DFT results

PET-OMat-S (machine-learned potential) predicts that Cs$_2$Co$_3$N$_2$S in P6/mmm has a volume of 28 Å³ per atom.